Calculations on monoclinic SrPd7Bi2P2 (C2/m, no. 12) with DFT-r2SCAN yield a calculated band gap in the presence of spin-orbit coupling of 0.00 eV.

Calculations on rhombohedral Ba6NiPtAu2 (R3, no. 146) with DFT-r2SCAN yield a calculated band gap in the presence of spin-orbit coupling of 0.00 eV.

Calculations on monoclinic Ti2Ta3Nb2 (C2/m, no. 12) with DFT-r2SCAN yield a calculated band gap in the presence of spin-orbit coupling of 0.00 eV.

With DFT-r2SCAN, we obtain for Ti4Nb2C3Sb3 (C2/c) a calculated band gap in the presence of spin-orbit coupling of 0.00 eV.